Computed values

According to r2SCAN meta-GGA, Ni7Fe5 (C2/m) has a bulk modulus B of 195 GPa.
According to r²SCAN+U, Cr3Mn3O8 (C2/m) has a bulk modulus B of 180 GPa.
At the r²SCAN+U level, Cr2CoMgBa2F14 (C2/c) shows a bulk modulus B of 72 GPa.
At the r²SCAN+rVV10 level, ZnCo2Zr2 (P4/mbm) shows a bulk modulus B of 128 GPa.
At the r²SCAN+rVV10 level, BiSn2Te (R-3m) shows a bulk modulus B of 51 GPa.
According to r2SCAN meta-GGA, ScMo2O6 (P21/c) has a bulk modulus B of 222 GPa.
According to r2SCAN meta-GGA, hexagonal AlPdTb has a bulk modulus B of 101 GPa.
At the r²SCAN+rVV10 level, HgMg2Te3 (Cc) shows a bulk modulus B of 40 GPa.
At the r2SCAN meta-GGA level, Ti2ZrSb (Cmcm) shows a bulk modulus B of 117 GPa.
According to r2SCAN meta-GGA, RhCa2Sr (Pnma) has a bulk modulus B of 29 GPa.
According to r²SCAN+rVV10, ordered Bi2Te2.5S0.5 (Cm) has a bulk modulus B of 29 GPa.
According to r2SCAN meta-GGA, Tb2CaS4 (I-42d) has a bulk modulus B of 74 GPa.
At the r2SCAN meta-GGA level, Mg7Pd2Ga2 (C2/m) shows a bulk modulus B of 66 GPa.
At the r2SCAN meta-GGA level, MnY4Te7 (Cm) shows a bulk modulus B of 50 GPa.
At the r2SCAN meta-GGA level, Zr5GeSb3 (P6_3/mcm) shows a bulk modulus B of 121 GPa.
According to r²SCAN+U, orthorhombic VSmO3 has a bulk modulus B of 198 GPa.